Simulation summary

* Ti₂N (dititanium nitride) [P4₂/mnm], Au incorporated on the N sublattice: r²SCAN magnetic moment of Au 0.0 μB, relaxation volume 18.3 Å³, shortest Au-Ti distance 2.26 Å
* AlNi [Pm-3m], vacancy-assisted gold migration, substituting for Ni, as a complex with a vacant Ni site: r²SCAN magnetic moment of Au (at the transition state) 0.0 μB, relaxation volume (at the transition state) 12.1 Å³, shortest Au-Al distance (at the transition state) 2.55 Å, shortest Au-Ni distance (at the transition state) 2.78 Å
* Ni [Fm-3m], solute Au on the (111) surface, unreconstructed, with the B step (close-packed, with a triangular microfacet), on the vicinal (332) surface with terraces 11.3 Å wide, one Au per 7.3 Å of step, with Au attached to the step as an adatom: RPBE on rescaled PBEsol geometries magnetic moment of Au 0.0 μB
* Si<sub>3</sub>Ti<sub>5</sub> [P6<sub>3</sub>/mcm], gold dopant on a titanium site (AuTi), energetically preferred site among the inequivalent ones: r²SCAN magnetic moment of Au 0.0 μB, relaxation volume -0.4 Å³, shortest Au-Si distance 2.55 Å, shortest Au-Ti distance 3.04 Å